Calculated properties

| compound | space group | case | method | net magnetic moment μ [Bohr magnetons per atom] |
|---|---|---|---|---|
| CrAsSiO | Pmmn | up-down-up-down spin configuration | HSE06 | 0.00 |